Compound, Case, Theory, Remark, "Log10 of the Eyring rate per bond in s⁻¹ (80 °C, 1 mol/L of etchant)"
"aqueous cleavage of the Si-O bond of C6H18O3Si3 (SMILES C[Si]1(C)O[Si](C)(C)[O:2][Si:1](C)(C)O1, between its mapped atoms) by OH⁻", "associative attack at 1 molar etchant, with 3 more water molecules included explicitly", LC-ωPBE-D3(BJ)/SMD//B3LYP-D4, this method missed its lab check; the change with temperature is unreliable, 0.4